Calculated properties

PET-MAD-S 1.6 (machine-learned potential) predicts that orthorhombic Al2InN3 [Immm] (using the GaAl2N3 cell parameters) has a lowest ω_opt(Γ) (< 0 if imaginary) of 163.2 cm^-1.
BLYP predicts that cubic ordered GaSb0.25As0.75 [P-43m] (remark: doubtful) has a lowest ω_opt(Γ) (< 0 if imaginary) of 70.80 cm^-1.
DFT (LDA) predicts that Ga3Al3As5Sb [P3m1] has a lowest ω_opt(Γ) (< 0 if imaginary) of 36.37 cm^-1.
DFT-PBEsol predicts that orthorhombic CuHgO [Cmme] has a lowest ω_opt(Γ) (< 0 if imaginary) of -209.8 cm^-1.
DFT-PBE gives tetragonal SnTiSr2O6 [I4/m] (under an applied pressure of 6 GPa) a lowest ω_opt(Γ) (< 0 if imaginary) of -34.93 cm^-1, an average ε∞ of 4.922, a long-wavelength index of refraction (isotropic average) of 2.219 and a ne − no of 0.019.
PET-MAD-S 1.6 (machine-learned potential) gives WMo3N4 [P-6m2] a lowest ω_opt(Γ) (< 0 if imaginary) of 97.15 cm^-1.
PET-OMAD-S (machine-learned potential) gives wurtzite indium nitride [P6_3mc] (under biaxial strain of +1.5% in the (0001) plane, other dimensions fixed) a lowest ω_opt(Γ) (< 0 if imaginary) of 81.73 cm^-1.
SevenNet-0 (machine-learned potential) gives tetragonal NiCo5Ta2Ti2 [P4/mmm] a lowest ω_opt(Γ) (< 0 if imaginary) of 50.20 cm^-1.
EAM (force field) gives PtNiCu [P3m1] a lowest ω_opt(Γ) (< 0 if imaginary) of 75.30 cm^-1.
GFN1-xTB (tight binding) gives trigonal CSi3 [P3m1] a lowest ω_opt(Γ) (< 0 if imaginary) of 126.4 cm^-1.
SevenNet-0 (machine-learned potential) gives monoclinic Cr2WB3 [C2/m] a lowest ω_opt(Γ) (< 0 if imaginary) of 95.69 cm^-1.
PBE+D3(BJ) gives trigonal ordered AlSe0.75S0.25 [P3m1] (under biaxial strain of +0.8% in the (0001) plane) a lowest ω_opt(Γ) (< 0 if imaginary) of 23.35 cm^-1, an average ε∞ of 6.563, a long-wavelength index of refraction (isotropic average) of 2.562 and a ne − no of -0.307.
DFT-PBE predicts that a two-dimensional (2D) nanosheet of tungsten disulfide (WS2) (ΔL/L0 = +2% along the in-plane direction orthogonal to a shortest lattice vector, other dimensions clamped) has a lowest ω_opt(Γ) (< 0 if imaginary) of 283.4 cm^-1.
rigid-ion Morse (force field) gives orthorhombic ordered Ge0.25Si0.75O2 [Immm] a lowest ω_opt(Γ) (< 0 if imaginary) of 182.4 cm^-1.
DFT (LDA) gives hexagonal Y2MgTe4 [P-6m2] a lowest ω_opt(Γ) (< 0 if imaginary) of 26.62 cm^-1.
DFT-PBEsol gives orthorhombic GeSi2 [Imma] (under an applied pressure of 3 GPa) a lowest ω_opt(Γ) (< 0 if imaginary) of 92.78 cm^-1.